Computed values

Q: What does r²SCAN give for Zn4SeS3 in No. 160?
A: The atomic volume is 20.3 Å3/atom.

Q: What does r2SCAN with HSE06 band edges give for a substitutional Fe impurity at the Ga site (Fe(Ga)) in beta-Ga2O3 in No. 12 (Wyckoff position 4i (0.34, 0, 0.19))?
A: The unpaired-spin count for q = +2 is 3, the unpaired-spin count for q = +1 is 2, the unpaired-spin count for q = 0 is 5 and the unpaired-spin count for q = -1 is 4.

Q: What does HSE06 give for BaGe2P2 (001) in No. 105 (top layer a half-occupied layer of Ba, then Ba and 2 Ge, from the bulk band edges)?
A: The conduction band minimum below the vacuum level is 1.35 eV.

Q: What does HSE06 give for a substitutional Ge impurity at the In site (Ge(In)) in RuIn3 intermetallic in No. 136 (4c (0, 0.5, 0))?
A: The transition level ε(1+/0) measured from the VBM is 0.56 eV and the transition level ε(1+/0) measured down from the CBM is 0.00 eV.

Task: estimate the r²SCAN result for Ga27As26N (10-1) in No. 1 (top layer Ga9As8N, then Ga, from the bulk band edges).
Answer: conduction band minimum below the vacuum level 4.38 eV

Task: estimate the r²SCAN result for Gd4GeO8 (110) in No. 62 (top layer Gd, then O, O, O, 2 O, Gd, GdO, Ge, GdO, O, O, GdO, Ge, GdO, Gd, 2 O, O, O, O, Gd, Gd, O, O, O, 2 O and Gd).
Answer: energy of occupied surface states above the valence band maximum 0.30 eV, energy of the lowest unoccupied surface state below the CBM 1.64 eV and direction-averaged surface stress (tensile positive) 0.0 N/m

Task: estimate the r²SCAN result for the (110) surface of Zr9S2 in I41/amd (ending in 2 Zr over 2 Zr).
Answer: E_vac − EF 3.43 eV

Q: What does r2SCAN with HSE06 band edges give for Si on Cu's site in Cu2CdSiS4 in Pmn21?
A: The ZPL (h⁺ capture at q = -1) is 1.30 eV, the reorganisation energy λ for hole capture by a centre of charge -1 is 0.44 eV, the vertical emission energy for radiative hole capture by the -1 state is 0.86 eV and the emission bandwidth at 300 K for hole capture by a center of charge -1 is 0.36 eV.

Q: What does r2SCAN on a learned potential's paths give for Ru diffusing interstitially in zirconium cobalt ruthenium boride ZrCoRu2B in No. 123 (path: the easiest)?
A: The Em is 1.04 eV.

Q: What does r²SCAN give for a neutral Co vacancy (V(Co)) in CsCl-type HfCo (at the Co-rich extreme)?
A: The formation energy before relaxation is 2.07 eV and the change in total magnetic moment is -2.6 Bohr magnetons.

Q: What does r2SCAN+rVV10 with HSE06 band edges give for a substitutional Al impurity at the Mg site (Al(Mg)) in barium magnesium phosphide BaMg2P2 in No. 164?
A: The transition level ε(1+/0) measured from the VBM is 1.76 eV and the transition level ε(1+/0) measured down from the CBM is 0.03 eV.

Task: estimate the r2SCAN+rVV10 with HSE06 band edges result for a substitutional S impurity at the O site (S(O)) in C9H7NO4Zn in No. 15 (at (0.21, 0.01, 0.3), Wyckoff 8f, μi from equilibrium with the crystal's decomposition phases).
Answer: defect formation energy with EF halfway between the VBM and CBM 1.62 eV

Task: estimate the r2SCAN+rVV10 result for the (101) surface of copper aluminum selenide CuAlSe2 in No. 84 (top layer Se, then AlSe, from the bulk band edges).
Answer: conduction band minimum below the vacuum level 3.35 eV

Q: What does r2SCAN+U give for the (0001) surface of SrMnSeO6 in P312 (ending in half a plane of Sr over 3 O)?
A: The outward relaxation of surface Sr atoms relative to the slab center is -0.44 angstrom.

Task: estimate the HSE06 result for interstitial H in PtS in P42/m.
Answer: transition level ε(1+/0) measured from the VBM 1.21 eV and transition level ε(1+/0) measured down from the CBM 0.04 eV

Q: What does r²SCAN give for half-Heusler YAuSn (110) (top layer YAuSn, then YAuSn)?
A: The E_vac − EF is 3.87 eV.